Computed values

SOGGA gives the (0 0 1) surface of NaO4S (space group P-1) (17.3 Å thin film) an ionization energy of 6.99 eV.
r2SCAN predicts that the (110) surface of SrNi2In2 (space group C2/m) (11.4 Å film) has a surface energy of 0.99 J/m2.